Calculated properties

Crystal	Symmetry	Case	Theory	Remark	Result
Ti3InN	R-3m	selenium-on-nitrogen substitution (SeN), substituted fraction x = 1/7	r²SCAN+rVV10	doubtful: the moment doesn't fit the electron count, so bands are partly filled on this k-mesh	M_tot per cell 5.565 Bohr magnetons; maximum site-projected spin moment 0.384 Bohr magnetons
Ca3Ga3Si2TaO14	P321	-	hybrid DFT (HSE06)	-	computed largest spacing between adjacent energy levels near the Fermi level 5.881 eV; computed gap between the highest occupied and lowest unoccupied levels 5.881 eV